At the DFT (PBE) level, ScIn2GaO6 [R3] (-1.2% (0001) biaxial strain) shows a strain energy per atom of 3.632 meV atom⁻¹ and a ⟨σ∥⟩ (tension positive) of -4.061 GPa. According to GFN1-xTB (tight binding), WZ InAs (+1.2% (11-20) biaxial strain) has a strain energy per atom of 1.861 meV atom⁻¹ and a ⟨σ∥⟩ (tension positive) of 0.901 GPa. At the SevenNet-l3i5 (machine-learned potential) level, BaSrRu2O6 [P4/mmm] (-3% (001) biaxial strain) shows a strain energy per atom of 20.10 meV atom⁻¹ and a ⟨σ∥⟩ (tension positive) of -8.212 GPa. At the DFT (LDA) level, ReO3-type AlF3 (ε_biax = -3% in the (001) plane, all other strains zero) shows a strain energy per atom of 29.00 meV atom⁻¹ and a ⟨σ∥⟩ (tension positive) of -13.87 GPa. According to vdW-DF, a 2D slab of GeBiSbS4 (+4% in-plane uniaxial strain perpendicular to the shortest lattice vector) has a strain energy per atom of 6.934 meV atom⁻¹ and a σ2D (uniaxial, tensile positive) of 2.716 N/m. At the DFT (LDA) level, Al2SeS [Pmn2_1] (+1.6% strain along [100], no Poisson relaxation) (remark: doubtful: it relaxed to a cell whose proportions differ from the given one's by over 8%) shows a strain energy per atom of 1.768 meV atom⁻¹ and a stress along the uniaxial loading direction (positive for tension) of 1.485 GPa. According to DFT (PBEsol), HgCd3S2Se2 [P3m1] (+3% (0001) biaxial strain) has a strain energy per atom of 12.33 meV atom⁻¹ and a ⟨σ∥⟩ (tension positive) of 2.531 GPa. At the PBE+D3(BJ) level, Ta2NiS5 [Cmcm] (+1% (010) biaxial strain) shows a strain energy per atom of 2.139 meV atom⁻¹ and a ⟨σ∥⟩ (tension positive) of 1.670 GPa. At the PET-OMat-S (machine-learned potential) level, PtNi3Si4 [R3] (-4.5% (0001) biaxial strain) shows a strain energy per atom of 27.64 meV atom⁻¹ and a ⟨σ∥⟩ (tension positive) of -7.578 GPa. According to PET-OMAD-S (machine-learned potential), W2MoO9 [Cmmm] (+2.4% [010] uniaxial strain) has a strain energy per atom of 8.847 meV atom⁻¹ and a stress along the uniaxial loading direction (positive for tension) of 7.855 GPa. At the Tersoff (force field) level, GeSi7 [C2/m] (-0.75% (010) biaxial strain) shows a strain energy per atom of 1.393 meV atom⁻¹ and a ⟨σ∥⟩ (tension positive) of -1.493 GPa. According to SevenNet-0 (machine-learned potential), Sc2MnS4 [Fd-3m] (+1.6% uniaxial strain along [001], other dimensions held) has a strain energy per atom of 1.490 meV atom⁻¹ and a stress along the uniaxial loading direction (positive for tension) of 1.413 GPa. According to PET-MAD-S 1.6 (machine-learned potential), WSiC2 [P6_3mc] (-3.6% (10-10) biaxial strain) has a strain energy per atom of 45.05 meV atom⁻¹ and a ⟨σ∥⟩ (tension positive) of -17.49 GPa. At the PET-OMat-S (machine-learned potential) level, InAl7N8 [Cm] (+1.6% uniaxial strain along [100], other dimensions held) shows a strain energy per atom of 2.903 meV atom⁻¹ and a stress along the uniaxial loading direction (positive for tension) of 5.136 GPa. According to DFT (PBE), GeSi3 [Fmm2] (-2% (100) biaxial strain) has a strain energy per atom of 9.155 meV atom⁻¹ and a ⟨σ∥⟩ (tension positive) of -3.276 GPa. According to PET-OMAD-S (machine-learned potential), WTiO4 [I-4m2] (strained +2.4% in shear between [100] and [001]) has a strain energy per atom of 0.608 meV atom⁻¹ and a shear stress of 0.978 GPa. According to DFT (PBEsol), ScCu2InO4 [C2/m] (+3% uniaxial strain along [001], other dimensions held) has a strain energy per atom of 6.033 meV atom⁻¹ and a stress along the uniaxial loading direction (positive for tension) of 5.133 GPa. At the DFT (r2SCAN) level, Ge2SSe3 [C2] (-1.6% uniaxial strain along [001]) shows a strain energy per atom of 0.507 meV atom⁻¹ and a stress along the uniaxial loading direction (positive for tension) of -0.360 GPa. According to PET-OMat-S+D3(BJ) (machine-learned potential), orthorhombic SiSe2 (+3% (100) biaxial strain) has a strain energy per atom of 7.995 meV atom⁻¹ and a ⟨σ∥⟩ (tension positive) of 1.474 GPa. At the DFT (LDA) level, cubic BaTiO3 (+2% (001) biaxial strain) shows a strain energy per atom of 10.80 meV atom⁻¹ and a ⟨σ∥⟩ (tension positive) of 6.901 GPa. According to DFT (PBE), alpha-quartz SiO2 (-1.2% (10-10) biaxial strain) has a strain energy per atom of 1.347 meV atom⁻¹ and a ⟨σ∥⟩ (tension positive) of -1.128 GPa. According to MACE-MPA-0 (machine-learned potential), NdFeSi [P4/nmm] (-3% (001) biaxial strain) has a strain energy per atom of 16.07 meV atom⁻¹ and a ⟨σ∥⟩ (tension positive) of -4.382 GPa. According to rigid-ion Morse (force field), ZrGe3O8 [C222] (+0.5% biaxial strain in the (001) plane) has a strain energy per atom of 0.555 meV atom⁻¹ and a ⟨σ∥⟩ (tension positive) of 1.576 GPa. At the PET-OMat-S (machine-learned potential) level, Ba2SnTiO6 [Amm2] (+3% strain along [010], no Poisson relaxation) shows a strain energy per atom of 7.991 meV atom⁻¹ and a stress along the uniaxial loading direction (positive for tension) of 5.792 GPa.